Calculated properties

- VIrAl2 [Fm-3m]: MACE-MPA-0 (machine-learned potential) lowest optical phonon frequency at Γ (imaginary shown as negative) 85.21 cm^-1
- Sc5ZrRh4 [P4/mmm]: PET-OMat-S (machine-learned potential) lowest optical phonon frequency at Γ (imaginary shown as negative) 52.45 cm^-1
- NaLi4NBr2 [#166]: MACE-MPA-0 (machine-learned potential) lowest optical phonon frequency at Γ (imaginary shown as negative) 67.09 cm^-1
- CaZnGa3 [#107]: PET-MAD-S 1.6 (machine-learned potential) lowest optical phonon frequency at Γ (imaginary shown as negative) 66.82 cm^-1
- Ta8Nb3 [#12]: DFT (PBEsol) lowest optical phonon frequency at Γ (imaginary shown as negative) 66.12 cm^-1
- Al3B5N5P3 [Cm]: PET-MAD-S 1.6+D3(BJ) (machine-learned potential) lowest optical phonon frequency at Γ (imaginary shown as negative) 79.47 cm^-1
- CoPtNiAl [#160]: DFT (PBEsol) lowest optical phonon frequency at Γ (imaginary shown as negative) 77.08 cm^-1
- ScPbIO6 [#149]: DFT (PBEsol) lowest optical phonon frequency at Γ (imaginary shown as negative) 73.75 cm^-1, one-third of the trace of the high-frequency dielectric tensor 4.709, directionally averaged long-wavelength refractive index 2.170
- TaNb2Ru5 [#55]: PET-MAD-S 1.6 (machine-learned potential) lowest optical phonon frequency at Γ (imaginary shown as negative) 68.27 cm^-1
- FeCo4Ni7 [#2]: SevenNet-0 (machine-learned potential) lowest optical phonon frequency at Γ (imaginary shown as negative) 113.4 cm^-1
- IrCo3Ni [#160]: DFT (r2SCAN) lowest optical phonon frequency at Γ (imaginary shown as negative) 74.17 cm^-1
- La2FeSnO6 [#148]: PET-OMat-S (machine-learned potential) (remark: not the ground state) lowest optical phonon frequency at Γ (imaginary shown as negative) -33.05 cm^-1
- VHf3NbC5 [#44]: PET-MAD-S 1.6 (machine-learned potential) lowest optical phonon frequency at Γ (imaginary shown as negative) 88.83 cm^-1
- InAu2Sb [Pmmn]: DFT (PBEsol) lowest optical phonon frequency at Γ (imaginary shown as negative) 29.12 cm^-1
- FePd2Ni6 [C2/m]: EAM (force field) lowest optical phonon frequency at Γ (imaginary shown as negative) 121.4 cm^-1
- Ba3Zn4Ge2 [#12]: PET-MAD-S 1.6 (machine-learned potential) lowest optical phonon frequency at Γ (imaginary shown as negative) 48.12 cm^-1
- RbKSe5 [#8]: PET-OMat-S (machine-learned potential) lowest optical phonon frequency at Γ (imaginary shown as negative) 37.02 cm^-1
- Ti5Ru6Al [#71]: PET-OMat-S (machine-learned potential) lowest optical phonon frequency at Γ (imaginary shown as negative) 133.7 cm^-1
- Ca3Zn2Ge4 [#12]: PET-OMAD-S (machine-learned potential) lowest optical phonon frequency at Γ (imaginary shown as negative) 42.67 cm^-1
- PdNiAu6 [#139]: EAM (force field) lowest optical phonon frequency at Γ (imaginary shown as negative) 60.89 cm^-1
- Nb3W3Mo2 [#71]: PET-OMat-S (machine-learned potential) lowest optical phonon frequency at Γ (imaginary shown as negative) 121.6 cm^-1
- Sc8PdCu2 [#12]: PET-MAD-S 1.6 (machine-learned potential) lowest optical phonon frequency at Γ (imaginary shown as negative) 77.14 cm^-1
- Ru4IrNiAl4 [#99]: DFT (PBEsol) lowest optical phonon frequency at Γ (imaginary shown as negative) 74.35 cm^-1
- Cu2HfS3 [#11]: DFT (PBEsol) lowest optical phonon frequency at Γ (imaginary shown as negative) 54.54 cm^-1
- BaSrRhO3 [C2/m]: MACE-MPA-0 (machine-learned potential) lowest optical phonon frequency at Γ (imaginary shown as negative) 64.26 cm^-1
- Ca2N2S [C2/c]: PET-MAD-S 1.6 (machine-learned potential) lowest optical phonon frequency at Γ (imaginary shown as negative) 108.3 cm^-1
- GaB2P2Sb [#156]: DFT (PBEsol) lowest optical phonon frequency at Γ (imaginary shown as negative) 83.38 cm^-1
- CsAuTe2Se [#15]: DFT (PBEsol) lowest optical phonon frequency at Γ (imaginary shown as negative) 15.93 cm^-1
- LaRu2GeN [Cmcm]: PET-MAD-S 1.6 (machine-learned potential) lowest optical phonon frequency at Γ (imaginary shown as negative) 95.83 cm^-1
- AuCoS2 [#13]: MACE-MPA-0 (machine-learned potential) lowest optical phonon frequency at Γ (imaginary shown as negative) 52.04 cm^-1
- MnFe2PdNi2 [P4/mmm]: DFT (PBEsol) lowest optical phonon frequency at Γ (imaginary shown as negative) 98.30 cm^-1
- InGaSe2 [#44]: SevenNet-l3i5+D3(BJ) (machine-learned potential) lowest optical phonon frequency at Γ (imaginary shown as negative) 16.07 cm^-1